First-principles data

| Crystal | System | Functional | Remark | Result |
|---|---|---|---|---|
| interstitial H near the interfaces of the HfO$_{2}$/SiO$_{2}$/Si(110) structure | upper (110) Si/SiO$_{2}$ face, interface 1, 6.5 Å into Si, bonded to 2 Si (charge +1) or 1 Si (charge -1) | HISS | one site in one model; the same calculation in HSE06 missed its lab check | transition level above valence band of Si (+1/-1) 1.06 eV |
| interstitial H near the interface of SiO2 on Si(110) | 0.3 Å into the Si from interface 1, bonded to 1 Si at charge +1, bonded to 1 Si at charge -1 | TASK | one site in one model; a metastable level in HSE06; its rebonding leaves an atom further out short of a bond; the same calculation in HSE06 missed its lab check | transition level above valence band of Si (0/-1) 0.26 eV |